With PBEsol+D3(BJ), we obtain for the orthorhombic LiCNS(010) surface [Pnma] (slab thickness = 5.4 Å) (remark: doubtful: it includes the strain energy of another functional's geometry) a surface formation energy of 0.47 J m-2. Calculations on the monoclinic Nb5TiC6(010) surface [C2/m] (slab thickness = 9.4 Å) with BEEF-vdW yield a near-Fermi-level density of states (DOS, window half-width ≈ 0.2 eV) of 0.414 states/eV per atom. Calculations on an Y_Sr center in monoclinic SrBi2O4 [C2/m] (1 of 4 replaced) with r2SCAN+D3(BJ) yield an energy of substitution of -0.79 eV. With r2SCAN+rVV10, we obtain for the hexagonal MgSc2N(10-10) surface [P63/mmc] (slab thickness = 8.3 Å) a WF of 3.19 eV. With HSE06+D3(BJ), we obtain for a neutral Se vacancy (next to 2 Ni and 1 Rh) in RhNi3Se8 [P-3m1] (36-atom cell, from the pure elements) (remark: doubtful: it includes the strain energy of another functional's geometry) an energy of formation of 1.80 eV. Calculations on tetragonal K2NiF4 [I4/mmm] with PBEsol (remark: not the ground state) yield a net magnetization of 0.29 μB/atom. Calculations on the (100) surface of RuRh2Pt [I4/mmm] (7.6 Å film) with r²SCAN yield a surface formation energy of 2.75 J m-2. With PBEsol, we obtain for the monoclinic RhCuSe4(100) surface [P2/m] (slab thickness = 9.6 Å) a WF of 5.61 eV. With PBEsol, we obtain for tetragonal ZrRhAg2 [I4/mmm] an E_f of -0.37 eV atom⁻¹. With r2SCAN+rVV10, we obtain for the tetragonal W2CoPt(100) surface [I4/mmm] (slab thickness = 5.6 Å) a surface formation energy of 3.77 J m-2. With r²SCAN, we obtain for a Te_I center (site 2 of 2) in tetragonal Na5BrI4 [I4/mmm] (1 of 12 replaced) an energy of substitution of 2.57 eV. Calculations on the trigonal La3In2Ge(10-10) surface [P-3m1] (slab thickness = 14.0 Å) with PET-MAD-S 1.6 (machine-learned potential) yield a surface formation energy of 0.92 J m-2. With r²SCAN, we obtain for trigonal SrMnCr2O8 [P-3] (remark: not the ground state) a highest spin magnetic moment among all atomic sites of 4.081 Bohr magnetons. Calculations on Nb3TiC2Ge2 [P3m1] with r2SCAN+SOC yield a near-Fermi-level density of states (DOS, window half-width ≈ 0.2 eV) of 0.462 states/eV per atom. With r²SCAN, we obtain for the orthorhombic TiW3N4(100) surface [Imm2] (slab thickness = 4.3 Å) a WF of 4.14 eV. Calculations on K2BaCd2Te4 [C2/m] with PBEsol yield a cell length a of 17.72 Å, a b of 4.622 Å, a c-axis lattice parameter of 8.787 Å, a volumetric mass density of 4.719 g/cm^3, a mean nearest-neighbor separation of 3.042 Å and a β angle of the conventional unit cell of 111.6 deg. With PBEsol, we obtain for a Sr_La center in tetragonal LaGa2Al2 [I4/mmm] (1 of 9 replaced) an energy of substitution of 0.67 eV. Calculations on the monoclinic SrCa4Ag2(100) surface [P21/m] (slab thickness = 7.7 Å) with r2SCAN+SOC yield a near-Fermi-level density of states (DOS, window half-width ≈ 0.2 eV) of 0.750 states/eV per atom. Calculations on the monoclinic AuAg6Zn2(001) surface [C2/m] (slab thickness = 9.5 Å) with HSE06 yield a near-Fermi-level density of states (DOS, window half-width ≈ 0.2 eV) of 0.286 states/eV per atom. Calculations on Cu substituting for Ga in Ba3Ga2Al3 [P63/mmc] (1 in 8) with PBEsol yield an energy of substitution of 0.97 eV. Calculations on orthorhombic BaMgH4 [Cmcm] with HISS yield a theoretical lowest direct band-gap energy E_dir of 4.066 eV. With PBEsol, we obtain for cubic Rb2MnCl6 [Fm-3m] a theoretical largest energy gap near the Fermi level of 1.282 eV and a theoretical HOMO-LUMO gap of 1.282 eV. Calculations on AlGa3Ge4O14 [P1] with mTASK yield a theoretical energy gap of 5.09 eV. With PBEsol, we obtain for a v_Ca^0 center in hexagonal CaHg2 [P6/mmm] (36 atoms per supercell) a near-Fermi-level density of states (DOS, window half-width ≈ 0.4 eV) of 0.496 states/eV per atom.